DFT results

- bixbyite In2O3(111) after fluorination to 3.4 bridging F atoms per nm², etch step *InF2 + *O + HF(g) + H2O(g) → *InF2-F + *O-H + H2O(g) (HF splitting its H-F bond over InF2 and O, with H2O as the proton's relay), simulation box with 1.78 nm² in-plane area: r²SCAN+rVV10 (remark: not checked against measurements) co-adsorption energy of both molecules before reaction (negative if bound) -1.76 eV, reaction energy (from the separated reactants to the separated products) -1.12 eV, reaction energy (from the separated reactants to the adsorbed products, before desorption) -1.75 eV, desorption energy of the gaseous product 0.63 eV
- amorphous SiO2 with 4.1 OH per nm², etch step (*O)Si(OH)3 + H2O(g) + NH3(g) → *OH + NH3(g) + Si(OH)4(g) (H2O breaking the last Si-O back bond, with NH3 as the proton's relay; once the site has reacted with 2 H2O), at the Si that starts bonded to O at 1.60, O at 1.61, O at 1.63 and O at 1.64 Å, whose 1.63 Å bond breaks, 1.45 nm² cell: RPBE//r²SCAN+rVV10 (remark: not checked against measurements; one patch of a glass that a learned potential made; one site of one small amorphous model; the reference surface relaxed to a lower form; the surface is metastable, as it has a lower form) co-adsorption energy of both molecules before reaction (negative if bound) -0.76 eV, reaction energy (from the separated reactants to the separated products) -0.17 eV, reaction energy (from the separated reactants to the separated products, at the best site found) -0.32 eV, reaction energy (from the separated reactants to the adsorbed products, before desorption) -0.53 eV, desorption energy of both gaseous products 0.36 eV
- hydrogen-passivated Ge(100)-2×1 surface with one hydrogen atom on each dimer atom, etch step (*Ge)2(*GeH)Ge(OH) + H2O(g) + H2O(g) → (*Ge)2Ge(OH)2 + *GeH2 + H2O(g) (H2O breaking the Ge-Ge dimer bond, with a second H2O as the proton's relay), simulation box with 1.28 nm² in-plane area: RPBE//r²SCAN+rVV10 (remark: not checked against measurements) co-adsorption energy of both molecules before reaction (negative if bound) -0.31 eV, reaction energy (from the separated reactants to the separated products) 0.29 eV, reaction energy (from the separated reactants to the adsorbed products, before desorption) 0.30 eV, desorption energy of the gaseous product -0.01 eV
- GaN(10-10), with one NH2 on each top Ga and one H on each top N, reaction N-GaMe2* + NH3 + NH3 → N-GaMe(NH2)* + CH4 + NH3 (co-reactant's ligand exchange; following N-H* + GaMe3 → N-GaMe2* + CH4; the grafted Ga is bonded to one N and one NH2 of the surface), 0.99 nm² cell: r²SCAN+rVV10 (remark: not checked against measurements) co-adsorption energy of both molecules before reaction (negative if bound) -0.97 eV, reaction energy (from the separated reactants to the separated products) -0.04 eV, reaction energy (from the separated reactants to the separated products, at the best site found) -0.78 eV, reaction energy (from the separated reactants to the adsorbed products, before desorption) -0.76 eV, desorption energy of both gaseous products 0.72 eV
- β-Si3N4(0001) passivated by 6.0 NH2 and 6.0 NH per nm², etch step (*N)SiF3 + HCl(g) + H2O(g) → *NH + H2O(g) + SiClF3(g) (HCl breaking the last Si-N back bond, with H2O as the proton's relay; once the site has reacted with 2 HF; the site also has a dative bond), periodic surface cell, 1.50 nm² in area: r²SCAN+rVV10 (remark: not checked against measurements; a proton is already shared or passed in the adsorbed state; the reference surface relaxed to a lower form) co-adsorption energy of both molecules before reaction (negative if bound) -1.72 eV
- fully OH- and H-capped GaAs(110), with one OH atop each uppermost Ga and one H atop each uppermost As, etch step *Ga + *AsH + HF(g) + H2O(g) → *Ga-F + *AsH-H + H2O(g) (HF splitting its H-F bond over Ga and AsH, with H2O as the proton's relay), periodic surface cell, 1.35 nm² in area: rev-vdW-DF2//r²SCAN+rVV10 (remark: not checked against measurements; the surface is metastable, as it has a lower form) co-adsorption energy of both molecules before reaction (negative if bound) -1.31 eV, reaction energy (from the separated reactants to the separated products) -0.12 eV